DFT results

Q: What does DFT-HSE06 give for Bᵢ in LaB₃O₆ (lanthanum metaborate) (C2/c) (remark: further charges may be stable)?
A: The (3−/2−) triple acceptor level above the valence band is 6.30 eV and the (3−/2−) triple acceptor level below the conduction band is 1.10 eV.

Q: What does DFT-HSE06 give for F(Te) in BiSb₇Te₁₂ (C2/m) (8j site at (0.03, 0.38, 0.35)) (remark: further charges may be stable)?
A: The (1−/1+) transition level above the valence band is 0.44 eV and the (1−/1+) transition level below the conduction band is 0.04 eV.

Task: estimate the DFT-HSE06 result for F on O's site next to N on O's site in rhombohedral LaAlO3 (R-3c) (remark: the host may rearrange around F_O–N_O(+3); the host may rearrange around F_O–N_O(+2)).
Answer: (2+/3+) triple donor level above the valence band 1.14 eV and (2+/3+) triple donor level below the conduction band 4.32 eV

Task: estimate the r2SCAN with HSE06 band edges result for Sn vacancy in Sr4Hf3SnO12 (P-1).
Answer: (3+/4+) transition level above the valence band 1.29 eV and (3+/4+) transition level below the conduction band 4.63 eV

Task: estimate the DFT-HSE06 result for terbium at the copper position in stannite copper zinc germanium sulfide (remark: further charges may be stable; 4f levels left out).
Answer: (0/2+) transition level above the valence band 0.94 eV and (0/2+) transition level below the conduction band 0.70 eV

Q: What does r2SCAN+rVV10 with HSE06 band edges give for Gd on Hg's site in MgHgTe2 (I-42d) (remark: further charges may be stable; 4f levels left out)?
A: The (1−/1+) transition level above the valence band is 1.58 eV and the (1−/1+) transition level below the conduction band is 0.05 eV.

Q: What does r2SCAN with HSE06 band edges give for Crᵢ in AgBiCr₂O₈ (I4̄) (remark: further charges may be stable; By its imaginary polar vibration the perfect crystal would distort at 0 K, and these numbers are for the undistorted form)?
A: The (5+/6+) transition level above the valence band is 0.18 eV and the (1+/2+) double donor level below the conduction band is 0.73 eV.

Task: estimate the DFT-HSE06 result for Agᵢ in non-crystalline Ta₂O₅ (site-to-site average) (remark: this method failed its lab check; a learned potential made the glass; the carrier often lies away from the defect).
Answer: (0/1+) donor level above the valence band 4.52 eV, (0/1+) donor level below the conduction band 0.36 eV, (1−/0) acceptor level above the valence band 4.35 eV, (1−/0) acceptor level below the conduction band 0.54 eV, (1−/1+) transition level above the valence band 4.42 eV and (1−/1+) transition level below the conduction band 0.46 eV

Task: estimate the r2SCAN with HSE06 band edges result for interstitial P in Al2AsP (P-4m2) (remark: further charges may be stable).
Answer: (1+/3+) transition level above the valence band 0.17 eV and (1+/3+) transition level below the conduction band 1.75 eV

Task: estimate the r2SCAN with HSE06 band edges result for N(O) in cubic double perovskite barium magnesium tungstate.
Answer: (2+/3+) triple donor level above the valence band 0.46 eV and (1+/2+) double donor level above the valence band 1.27 eV

Task: estimate the DFT-HSE06 result for Va(S) in CuHg₂BS₄ (I4̄) (remark: further charges may be stable).
Answer: (0/2+) transition level above the valence band 0.39 eV and (0/2+) transition level below the conduction band 0.86 eV

Q: What does DFT-HSE06 give for Va(Ga) in defect chalcopyrite zinc gallium sulfide (2b site (0, 0, 0.5)) (remark: further charges may be stable)?
A: The (1−/1+) transition level above the valence band is 1.67 eV and the (1−/1+) transition level below the conduction band is 1.87 eV.

Task: estimate the DD-RSH-CAM result for Asᵢ in diamond cubic elemental silicon.
Answer: (0/1+) donor level above the valence band 0.46 eV, (0/1+) donor level below the conduction band 0.62 eV, (1−/0) acceptor level above the valence band 0.85 eV and (1−/0) acceptor level below the conduction band 0.24 eV

Task: estimate the DFT-HSE06 result for Va(Sb) in In₂AlSb₃ (I4̄m2) (Wyckoff position 2c at (0, 0.5, 0.25)).
Answer: (1−/1+) transition level above the valence band 0.45 eV and (1−/1+) transition level below the conduction band 0.49 eV

Q: What does r2SCAN+rVV10 with HSE06 band edges give for Geᵢ in PdGeS₃ (C2/m) (remark: further charges may be stable)?
A: The (1+/2+) double donor level above the valence band is 0.64 eV, the (1+/2+) double donor level below the conduction band is 1.58 eV, the (0/1+) donor level above the valence band is 1.07 eV and the (0/1+) donor level below the conduction band is 1.16 eV.

Q: What does r2SCAN with HSE06 band edges give for Oᵢ in titanium(IV) oxide(B) (C2/m)?
A: The (2+/3+) triple donor level above the valence band is 0.91 eV.

Task: estimate the DD-RSH-CAM result for Scᵢ in YScO₃ (yttrium orthoscandate) (P6₃cm) (remark: further charges may be stable).
Answer: (1+/2+) double donor level above the valence band 4.92 eV and (1+/2+) double donor level below the conduction band 1.53 eV

Q: What does r2SCAN+rVV10 with HSE06 band edges give for Mn(Sn) in Zn₂SnSe₄ (I4̄)?
A: The (0/1+) donor level above the valence band is 0.27 eV and the (0/1+) donor level below the conduction band is 1.50 eV.

Task: estimate the r2SCAN with HSE06 band edges result for V on Zr's site in CaZrV2O8 (I-4m2).
Answer: (0/1+) donor level above the valence band 1.76 eV, (0/1+) donor level below the conduction band 2.22 eV, (1−/0) acceptor level above the valence band 2.43 eV and (1−/0) acceptor level below the conduction band 1.55 eV

Task: estimate the r2SCAN with HSE06 band edges result for Va(O) in CaZr(SO₄)₃ (R3c) (18b site (0.03, 0.21, 0.56)) (remark: further charges may be stable).
Answer: (1+/2+) double donor level above the valence band 1.66 eV and (1+/2+) double donor level below the conduction band 4.25 eV

Task: estimate the DFT-r2SCAN result for Cu(La) in non-crystalline La₂O₃ (site-to-site average) (remark: the same calculation in HSE06 failed its lab check; a learned potential made the glass).
Answer: (2−/1−) double acceptor level above the valence band 1.46 eV

Q: What does r2SCAN with HSE06 band edges give for interstitial H in MgB12C2 (Imma)?
A: The (0/1+) donor level above the valence band is 1.56 eV, the (0/1+) donor level below the conduction band is 1.38 eV, the (1−/0) acceptor level above the valence band is 2.67 eV and the (1−/0) acceptor level below the conduction band is 0.27 eV.

Task: estimate the r2SCAN with HSE06 band edges result for Mo(V) in AlVO₄ (aluminum orthovanadate) (I4̄) (remark: further charges may be stable).
Answer: (0/1+) donor level above the valence band 3.74 eV and (0/1+) donor level below the conduction band 1.28 eV

Q: What does DFT-HSE06 give for Ga(Ge) in GeS (germanium(II) sulfide) (P2₁/m) (remark: The perfect crystal gains by a distortion that a defect or a carrier set off in another calculation, so it is probably unstable at 0 K, and these numbers are for the undistorted form)?
A: The (0/1+) donor level above the valence band is 0.07 eV, the (0/1+) donor level below the conduction band is 0.39 eV, the (1−/0) acceptor level above the valence band is 0.11 eV and the (1−/0) acceptor level below the conduction band is 0.36 eV.